When the 99Ru Mössbauer effect in KTl2RuBr8 (space group P2/m) is calculated with r²SCAN+rVV10, the δ(Ru) relative to metallic Ru is -0.67 mm/s, the Ru quadrupole coupling constant is 0.81 mm/s, the principal EFG component V_zz at the Ru site is 10.4 ×10²¹ V/m² and the electric field gradient asymmetry η at the ruthenium nucleus is 0.19.